DFT results

formula	space group	method	formation energy [eV/atom]
Ge1 Si1	Cm	GGA-PBE	0.0
As2 C1 Pb1 Se5	P3m1	rev-vdW-DF2	0.3
B2 Pb1 S7 Sc2	R32	GGA-PBE	-0.9
Co5 Ir1 Mo1 Ta1	Amm2	GGA-PBE	-0.2
Bi1 K1 O6 Ti2	Fm-3m	r²SCAN	-2.6
Li6 S8 Si1 W1	P-42m	GGA-PBE	-1.0
PbSc2ZrO6	P4/mmm	SevenNet-0+D3(BJ) (machine-learned potential)	-2.6
SnGe2O6	C2	TPSS	-1.5